DFT results

At the DFT-HSE06 level, BF2 in P21/c shows a theoretical smallest direct gap of 6.801 eV and a median energy of the optical transitions of 15.84 eV.